First-principles data

NbCu7 [Fm-3m, #225] / HISS / density of states within about 0.2 eV of the Fermi level: 0.245 states/eV per atom / spin polarisation near the Fermi level: -13.56 % / largest spin moment on one atom: 1.645 μB